Calculated properties

- BiTiSiO₅ (P-1, No. 2): r²SCAN+U+rVV10 magnetic moment per atom 0.00 μ_B/atom
- Ba2CuSb (Fm-3m): r²SCAN+rVV10 magnetic moment per atom 0.00 μ_B/atom
- MnFe₃F₁₂ (C2/c, No. 15): r²SCAN+U magnetic moment per atom 0.00 μ_B/atom
- LiHf₂O₃(BO₃) (P2₁/c, No. 14): r²SCAN magnetic moment per atom 0.00 μ_B/atom
- BaMn₂N₂ (P2₁/m, No. 11): r²SCAN magnetic moment per atom 0.00 μ_B/atom
- Mn₃B (I-4, No. 82): r²SCAN (remark: the magnetic order is undecided) magnetic moment per atom 0.00 μ_B/atom
- AgPb2O4 (R-3m): r²SCAN magnetic moment per atom 0.00 μ_B/atom
- BaCuFeF₆ (P2₁/c, No. 14): r²SCAN+U (remark: the magnetic order is undecided) magnetic moment per atom 0.56 μ_B/atom